We ran r²SCAN + transition-state theory with a kT/h prefactor on a Si dangling bond (backed by three Si, a model of the Pb1 centre) near the interface of interface model 3 of SiO₂ on Si(001) (1.0 Å into the Si from interface 1, total charge 0, reaction: Si-H → H in one of that atom's back bonds) (remark: one path at one site in one model; the same calculation in HSE06 missed its lab check) and found that its log10 of the zero-point-corrected forward rate per second (at 125 °C) is -11.0 and its log10 of the zero-point-corrected forward rate per second (at 400 °C) is -1.0.

When a threefold-coordinated C atom with one dangling bond and three Si neighbours, near the interface between SiO₂ and 4H-SiC(11̄00) (1.2 Å into the 4H-SiC from interface 2, total charge 0, reaction: C• + H2 → C-H + H) is calculated with HISS + transition-state theory with a kT/h prefactor (remark: one path at one site in one model; the same calculation in HSE06 missed its lab check), the log10 of the zero-point-corrected forward rate per second (at 125 °C) is 2.6, the log10 of the zero-point-corrected forward rate per second (at 400 °C) is 7.1, the log10 of the zero-point-corrected reverse rate per second (at 125 °C) is 4.0 and the log10 of the zero-point-corrected reverse rate per second (at 400 °C) is 7.9.

When a near-interface Si dangling bond with three Si back-bonds at Al₂O₃/Si(001) (0.5 Å into the Si from interface 2, the lower (001) face of Si against Al2O3, total charge 0, reaction: Si-H + H′2 → Si-H′ + HH′) is calculated with HISS + transition-state theory with a kT/h prefactor (remark: one path at one site in one model; the same calculation in HSE06 missed its lab check), the log10 of the zero-point-corrected forward rate per second (at 125 °C) is -21.8, the log10 of the zero-point-corrected forward rate per second (at 400 °C) is -7.4, the log10 of the zero-point-corrected reverse rate per second (at 125 °C) is -20.5 and the log10 of the zero-point-corrected reverse rate per second (at 400 °C) is -6.6.

When a Si dangling bond (backed by two Si and one Ge, a model of the Pb1 centre) near the interface of SiO₂ on Si₀.₅Ge₀.₅(001) with the in-plane lattice parameter of the Si₀.₅Ge₀.₅ fixed to that of Si (1.0 Å into the Si0.5Ge0.5 from interface 1, total charge 0, reaction: Si-H → bare Si + H on a nearby anion) is calculated with RPBE + transition-state theory with a kT/h prefactor (remark: one path at one site in one model; the same calculation in HSE06 missed its lab check), the log10 of the zero-point-corrected forward rate per second (at 125 °C) is -18.4, the log10 of the zero-point-corrected forward rate per second (at 400 °C) is -5.4, the log10 of the zero-point-corrected reverse rate per second (at 125 °C) is 10.4 and the log10 of the zero-point-corrected reverse rate per second (at 400 °C) is 11.7.

We ran LC-ωPBE + transition-state theory with a kT/h prefactor on a Ge dangling-bond defect (three Si nearest neighbors) near the interface of SiO₂ with (001)-oriented relaxed Si₀.₇₅Ge₀.₂₅ (0.5 Å into the Si0.75Ge0.25 from interface 2, total charge 0, reaction: Ge• + HCl → Ge-Cl + H) (remark: one path at one site in one model; the released atom ends up bonded, not free; not checked against measurements) and found that its log10 of the zero-point-corrected forward rate per second (at 125 °C) is -1.8, its log10 of the zero-point-corrected forward rate per second (at 400 °C) is 4.5, its log10 of the zero-point-corrected reverse rate per second (at 125 °C) is 0.6 and its log10 of the zero-point-corrected reverse rate per second (at 400 °C) is 5.9.

When near-interface trivalent silicon (two Si back bonds, one O back bond), HfO₂ on Si(001) (0.6 Å into the Si from interface 2, the lower (001) face of Si against HfO2, total charge -1, reaction: Si-H → bare Si + H in a nearby bond) is calculated with HSE06 + transition-state theory with a kT/h prefactor (remark: one path at one site in one model; a carrier stays in the bands, so the reacting atoms have another charge; this method missed its lab check), the log10 of the zero-point-corrected forward rate per second (at 125 °C) is -20.1, the log10 of the zero-point-corrected forward rate per second (at 400 °C) is -6.4, the log10 of the zero-point-corrected reverse rate per second (at 125 °C) is 7.1 and the log10 of the zero-point-corrected reverse rate per second (at 400 °C) is 9.7.